Calculations on a neutral O vacancy (6-fold site) in Sr2AlBiO6 (I4/m) (30-atom cell, from the pure elements) with HSE (remark: doubtful: it includes the strain energy of another functional's geometry) yield a ΔEf of 2.5 eV.

Calculations on Zn at the Ga position in LaRhPdGa2 (I-4m2) (1/10 substitution) with PET-MAD-S 1.6 (machine-learned potential) (remark: doubtful: it relaxed to a cell whose proportions differ from the given one's by over 8%) yield a substitution energy of 0.6 eV.

With r²SCAN, we obtain for the (110) surface of HfNbMn2 (Fm-3m) (4.3 Å film) (remark: doubtful) a vacuum work function of 4.1 eV.

Calculations on a (10-10) slab of Y3Pt2AgIn3 (P-62m) (6.7 Å thick layer) with r2SCAN+rVV10+SOC yield a vacuum work function of 3.5 eV.

With vdW-DF3-opt2, we obtain for Cu5Si (P-62m) (remark: doubtful: it includes the strain energy of another functional's geometry) an enthalpy of formation of 0.0 eV atom⁻¹.

Calculations on MgHg2ZnS4 (R3m) with r²SCAN yield a length of lattice vector a of 4.040 Å and a cell parameter along the c axis of 39.82 Å.

With LC-ωPBE, we obtain for 2H-WTe2 a computed largest spacing between adjacent energy levels near the Fermi level of 4.979 eV and a computed energy gap between occupied and unoccupied states of 4.979 eV. In the lab, WTe2 (1T') shows a band gap of 0.06 eV (monolayer, film, epitaxial, approximate, spin-orbit gap, STS and ARPES).

With HSE, we obtain for a nanosheet of FeNiSe4 (C2/m) (number of layers: 2) a computed band gap of 0.0 eV.

With HSE12s, we obtain for a (010) slab of InGaNAs (Cm) (7.4 Å thick layer) (remark: doubtful: this k-mesh is coarse for a metal) a conduction band minimum below the vacuum level of 4.3 eV.

With HISS, we obtain for Bi2O2Te (I4/mmm) a mean density of states in a window of roughly ±0.4 eV centred on EF of 0.013 states/eV per atom.

With r2SCAN+rVV10, we obtain for a (11-20) slab of Ta2MoCrN4 (P-6m2) (5.7 Å thick layer) an E_surf of 2.3 J m-2.

Calculations on Lu3In3Te2Se4 (P1) with PET-OMAD-S (machine-learned potential) yield a bulk modulus of 28 GPa.

Calculations on Ra2ZrO4 (I4/mmm) with PET-MAD-S 1.6 (machine-learned potential) yield a shear modulus (VRH average) of 47.16 GPa, an E_Hill of 121.0 GPa, a C11 of 187.1 GPa, a C12 of 49.52 GPa, a C13 of 54.01 GPa and a C33 of 148.0 GPa.

Calculations on Pt at the Ni position in D011 NiAl3 (1/8 substitution) with HSE yield a mean density of states in a window of roughly ±0.4 eV centred on EF of 0.232 states/eV per atom.

Calculations on Sc5GeS4 (I4/m) with GGA-PBEsol yield a mean density of states in a window of roughly ±0.2 eV centred on EF of 0.421 states/eV per atom, a shear modulus (VRH average) of 62.19 GPa, an E_Hill of 155.1 GPa, a C11 of 217.9 GPa, a C12 of 54.61 GPa and a C13 of 29.49 GPa.

With HSE, we obtain for Lu at the vanadium position in Ba3V2O8 (R-3m) (1/4 substitution) a substitution energy of 5.3 eV.

Calculations on Sr3SSe2 (P-3m1) with HSE yield a computed direct band gap of 3.727 eV.

With mBEEF, we obtain for the (10-11) surface of AlB2-type VB2 (P6/mmm) (11.7 Å film) a vacuum work function of 4.7 eV. When VB2 (P6/mmm) is measured, the work function is 3.88 eV (probably effective work function, type uncertain, thermionic emission).

Calculations on a (010) slab of Sc3NO3 (P21/m) (6.3 Å thick layer) with GGA-PBEsol yield a conduction band minimum below the vacuum level of 2.4 eV.

Calculations on In at the Zn position in Ni6Zn2N (P4/mmm) (1/8 substitution) with r2SCAN+SOC yield a substitution energy of 0.3 eV.

With r²SCAN, we obtain for Ta at the Hf position (site 2 of 2) in Hf4GaSnN2 (P-6m2) (1/16 substitution) a length of lattice vector a of 3.217 Å, a cell parameter along the c axis of 14.16 Å and a ΔV/V (per-atom volumes) of -0.667 %.

With r²SCAN, we obtain for a (10-10) film of ScCoGe (about 11 Å thick (on the ordered crystal's own axes), with Y for the outermost Sc) a mean density of states in a window of roughly ±0.2 eV centred on EF of 0.773 states/eV per atom.

Calculations on Bi at the Ir position in NbIr (P4/mmm) (1/16 substitution) with GGA-PBEsol yield a mean density of states in a window of roughly ±0.4 eV centred on EF of 0.734 states/eV per atom.

Calculations on La3ScNi8 (Cm) with HSE yield a mean density of states in a window of roughly ±0.4 eV centred on EF of 0.407 states/eV per atom.